W_n (n = 4) on a fluorinated α-Al2O3(0001) slab with 15.3 bridging F per nm² (unreacted adsorbed state) was studied in rev-vdW-DF2 (remark: the same calculation in r2SCAN+rVV10 missed its lab check; the flat form isn't level), where its energy of the heaped or upright form less the flat-lying form equals -0.10 eV.

Ag_6/Si(100)-p(2×2), clean, asymmetric dimers (unreacted adsorbed state) was studied in r²SCAN+rVV10 (remark: this method missed its lab check), where its energy of the heaped or upright form less the flat-lying form equals 0.88 eV.

Within PBEsol, a 5-atom Ti cluster on Ta(110) (unreacted with the surface) (remark: the same calculation in r2SCAN+rVV10 missed its lab check) is found to have an energy of the heaped or upright form less the flat-lying form of 1.53 eV.

Within r²SCAN+rVV10, an adsorbed tantalum cluster of 4 atoms on the clean Ti-terminated TiN(111) surface (unreacted adsorbed state) (remark: this method missed its lab check; the slab's magnetism may be an artefact) is found to have an energy of the heaped or upright form less the flat-lying form of 1.78 eV.

Within r²SCAN+rVV10, cluster of 2 Au atoms on Rh(111) (unreacted adsorbed state) (remark: this method missed its lab check; the slab's magnetism may be an artefact) is found to have an energy of the heaped or upright form less the flat-lying form of 1.72 eV.

Ti_6 on clean GaN(10-10) (unreacted adsorbed state) was studied in r²SCAN+rVV10 (remark: this method missed its lab check; a larger cell may hold a lower, longer shape; rests on an intact structure that is metastable against reacting with the surface), where its energy of the heaped or upright form less the flat-lying form equals -0.37 eV.

Within HSE06+D3(BJ)//r²SCAN+rVV10, a 1T-HfS2-monolayer-supported Ag4 cluster (unreacted adsorbed state) (remark: the same calculation in r2SCAN+rVV10 missed its lab check; the program warned about an electronic state) is found to have an energy of the heaped or upright form less the flat-lying form of -0.49 eV.

a 2-atom Ag cluster on monolayer WSe2 (unreacted with the surface) was studied in HSE06+D3(BJ)//r²SCAN+rVV10 (remark: the same calculation in r2SCAN+rVV10 missed its lab check), where its energy of the heaped or upright form less the flat-lying form equals 0.09 eV.

Within RPBE, a 2-atom Ir cluster on bare IrO2(110) (unreacted with the surface) (remark: the same calculation in r2SCAN+rVV10 missed its lab check; the thin slab distorts) is found to have an energy of the heaped or upright form less the flat-lying form of 1.44 eV.

Within r²SCAN+rVV10, Au_6 on clean MgO(100) (unreacted adsorbed state) (remark: this method missed its lab check; a larger cell may hold a lower, longer shape; the flat form isn't level) is found to have an energy of the heaped or upright form less the flat-lying form of -0.17 eV.

the Ag_6 cluster on the clean wurtzite ZnO(10-10) surface (unreacted adsorbed state) was studied in PBEsol (remark: the same calculation in r2SCAN+rVV10 missed its lab check), where its energy of the heaped or upright form less the flat-lying form equals -0.06 eV.

Within RPBE, cluster of 2 Ru atoms on Pt(111) (unreacted adsorbed state) (remark: the same calculation in r2SCAN+rVV10 missed its lab check; its magnetic state differs between methods) is found to have an energy of the heaped or upright form less the flat-lying form of 1.84 eV.

Ni_6 adsorbed on the (2×2) O(hcp)/Ru(0001) surface at 0.25 ML O coverage (unreacted adsorbed state) was studied in RPBE (remark: the same calculation in r2SCAN+rVV10 missed its lab check; a larger cell may hold a lower, longer shape; rests on an intact structure that is metastable against reacting with the surface), where its energy of the heaped or upright form less the flat-lying form equals 0.55 eV.

Within PBEsol, a 2-atom Mo cluster on α-cristobalite SiO2(101) at 4.9 F nm⁻² (unreacted adsorbed state) (remark: the same calculation in r2SCAN+rVV10 missed its lab check) is found to have an energy of the heaped or upright form less the flat-lying form of 0.08 eV.

Within rev-vdW-DF2, a 4-atom Mo cluster on graphene (unreacted with the surface) (remark: the same calculation in r2SCAN+rVV10 missed its lab check) is found to have an energy of the heaped or upright form less the flat-lying form of -0.68 eV.

Ag_4 on clean TiC(100) (unreacted adsorbed state) was studied in r²SCAN+rVV10 (remark: this method missed its lab check), where its energy of the heaped or upright form less the flat-lying form equals -0.06 eV.

Within rev-vdW-DF2, Zn_6 on clean AlN(10-10) (unreacted adsorbed state) (remark: the same calculation in r2SCAN+rVV10 missed its lab check; a larger cell may hold a lower, longer shape) is found to have an energy of the heaped or upright form less the flat-lying form of 0.03 eV.

Within PBEsol, a 5-atom Mo cluster on monolayer MoTe2 (unreacted with the surface) (remark: the same calculation in r2SCAN+rVV10 missed its lab check; the flat form isn't level) is found to have an energy of the heaped or upright form less the flat-lying form of -1.49 eV.

Within r²SCAN+rVV10, a 4-atom Ir cluster on bare β-Mo2N(001) (unreacted with the surface) (remark: this method missed its lab check; rests on an intact structure that is metastable against reacting with the surface; the slab's magnetism may be an artefact) is found to have an energy of the heaped or upright form less the flat-lying form of 0.53 eV.

an adsorbed molybdenum cluster of 6 atoms on single-layer MoS2 (unreacted adsorbed state) was studied in PBEsol (remark: the same calculation in r2SCAN+rVV10 missed its lab check), where its energy of the heaped or upright form less the flat-lying form equals -2.82 eV.

gold cluster (n = 5) on a bare theta-phase TaN(0001) substrate with an tantalum-terminated surface (unreacted adsorbed state) was studied in r²SCAN+rVV10 (remark: this method missed its lab check; the program warned about an electronic state; the slab's magnetism may be an artefact), where its energy of the heaped or upright form less the flat-lying form equals 1.26 eV.

an adsorbed tantalum cluster of 6 atoms on single-layer WS2 (unreacted adsorbed state) was studied in HSE06+D3(BJ)//r²SCAN+rVV10 (remark: the same calculation in r2SCAN+rVV10 missed its lab check; rests on an intact structure that is metastable against reacting with the surface; the flat form isn't level), where its energy of the heaped or upright form less the flat-lying form equals -3.70 eV.

Within HSE06+D3(BJ)//r²SCAN+rVV10, a 6-atom Mo cluster on bare Si0.5Ge0.5(100), with buckled dimers (p(2×2)) (unreacted adsorbed state) (remark: the same calculation in r2SCAN+rVV10 missed its lab check; may include a change of the surface itself; an atom lies within the surface; a larger cell may hold a lower, longer shape; rests on an intact structure that is metastable against reacting with the surface; the program warned about an electronic state; the flat form isn't level) is found to have an energy of the heaped or upright form less the flat-lying form of -1.77 eV.

Within r²SCAN+rVV10, a 3-atom Al cluster on bare InP(110) (unreacted with the surface) (remark: this method missed its lab check; may include a change of the surface itself; the flat form isn't level) is found to have an energy of the heaped or upright form less the flat-lying form of 0.85 eV.

Au_5 on monolayer h-BN (unreacted adsorbed state) was studied in PBEsol (remark: the same calculation in r2SCAN+rVV10 missed its lab check), where its energy of the heaped or upright form less the flat-lying form equals -0.18 eV.

Within PBEsol, a 4-atom Cu cluster on bare RuAl(110) (unreacted with the surface) (remark: the same calculation in r2SCAN+rVV10 missed its lab check) is found to have an energy of the heaped or upright form less the flat-lying form of 1.13 eV.

cluster of 6 Pd atoms on Cu(111) (unreacted adsorbed state) was studied in PBEsol (remark: the same calculation in r2SCAN+rVV10 missed its lab check; a larger cell may hold a lower, longer shape), where its energy of the heaped or upright form less the flat-lying form equals 0.88 eV.

Within r²SCAN+rVV10, Ni_6 on clean NiAl(110) (unreacted adsorbed state) (remark: this method missed its lab check) is found to have an energy of the heaped or upright form less the flat-lying form of 0.20 eV.

cluster of 4 W atoms on Ir(111) (unreacted adsorbed state) was studied in RPBE (remark: the same calculation in r2SCAN+rVV10 missed its lab check), where its energy of the heaped or upright form less the flat-lying form equals 0.68 eV.

Within PBEsol, cluster of 4 Ta atoms on Al(111) (unreacted adsorbed state) (remark: the same calculation in r2SCAN+rVV10 missed its lab check; rests on an intact structure that is metastable against reacting with the surface) is found to have an energy of the heaped or upright form less the flat-lying form of 0.95 eV.

cluster of 4 Sn atoms on W(110) (unreacted adsorbed state) was studied in PBEsol (remark: the same calculation in r2SCAN+rVV10 missed its lab check), where its energy of the heaped or upright form less the flat-lying form equals 1.56 eV.

cluster of 6 Au atoms on Mo(110) (unreacted adsorbed state) was studied in RPBE (remark: the same calculation in r2SCAN+rVV10 missed its lab check), where its energy of the heaped or upright form less the flat-lying form equals 0.71 eV.